Simulation summary

r2SCAN+D3(BJ) predicts that a sheet of InTe has an E_vac − E_CBM of 3.88 eV. r2SCAN meta-GGA gives a neutral single vacancy (site 2 of 2) in 4H-Ge (32-atom cell) a mean outward relaxation of the nearest neighbours around the defect of -0.150 Å and a largest displacement of a host atom of 0.342 Å. DFT (PBEsol) gives Si replacing B (site 3 of 3) in Al2B3P5 (#8) (1 in 9) an a of 11.76 Å, a b of 3.460 Å, a unit-cell edge length c of 8.549 Å, an average bond length at the dopant site (4 nearest neighbors) of 2.258 Å and a per-atom volume change ΔV/V_0 of 2.616 %. MACE-MPA-0 (machine-learned potential) gives Sc3In2GaN6 (#12) a formation energy of -0.84 eV per atom. BLYP predicts that the (0 0 1) surface of NaCl-type CrTe (14.3 Å film) has a net magnetization of 2.00 μB per atom. PW91 gives face-centered cubic Pd an average DOS within approximately ±0.2 eV of the Fermi level of 2.006 states/eV per atom and a mean Fermi speed of 3.103 10⁵ m/s. DFT (PBEsol) gives a (001) film of CuZr2 (about 11 Å thick, with Al for the outermost Zr) a calculated electronic band gap of 0.00 eV. DFT-LDA predicts that a sheet of MoSSe (#186) (3 layers) (remark: doubtful) has an IP of 4.17 eV. PET-OMat-S (machine-learned potential) gives Ag2P2Te3S3 (Cm) (remark: doubtful: the cell and its end members may not have kept one structure) an alloy formation enthalpy from the C2/m parent compounds AgPS3 and AgPTe3 of 31.46 meV atom⁻¹. HSEsol predicts that the (0 1 0) surface of ordered Hf0.5Ti0.5O2 (#11) (3.6 Å film) (remark: doubtful: the cells may differ in a second way, such as a distortion that only some of them made, so their differences needn't come from the stated change) has an E_vac − E_CBM of 3.63 eV. r2SCAN meta-GGA predicts that ordered Ge1.5Sn1.5N4 (#174) has a formation energy of 0.07 eV per atom. r2SCAN meta-GGA predicts that a neutral Al interstitial in ScAl3C3 (P63/mmc) (42-atom cell) has a largest displacement of a host atom of 0.390 Å.